DFT results

DFT-HSE06 gives Cd2PbS2Te (I-4m2) a formation energy of -0.54 eV per atom. DFT (LDA) gives Sr3Sc2Ag2O5Se2 (I4/mmm) (remark: doubtful: it includes the strain energy of another functional's geometry) a formation energy of -2.65 eV per atom. rev-vdW-DF2 gives AlGaN4Sc2 (Pmmm) (remark: doubtful: it includes the strain energy of another functional's geometry) a formation energy of -1.33 eV per atom. DFT-HSE06 predicts that AuGaO2 (P63/mmc) has a formation energy of -1.19 eV per atom. DFT-PBEsol gives C3Ti5W (P3m1) a formation energy of -0.61 eV per atom. N12 gives GeTaV (Imma) a formation energy of -0.37 eV per atom. optB88-vdW gives Cd2Hg2STe3 (R3m) a formation energy of -0.27 eV per atom. DFT-r2SCAN gives AlCo2Ge5Ni4 (I4/mmm) a formation energy of -0.05 eV per atom. r²SCAN+D3(BJ)-ATM predicts that VMoO5 (P4/n) has a formation energy of -2.33 eV per atom. DFT-PBEsol predicts that Ag2B2SSeTe2 (C2) has a formation energy of 0.01 eV per atom. r²SCAN+D3(BJ)-ATM gives CuInSn (P4/nmm) a formation energy of -0.01 eV per atom. PET-OMAD-S (machine-learned potential) predicts that AlAu2 (P-62m) (remark: doubtful: it relaxed to a cell whose proportions differ from the given one's by over 8%) has a formation energy of -0.32 eV per atom. Experimentally, AlAu2 (phase not stated) has a formation enthalpy of -25 kcal/mol (298 K).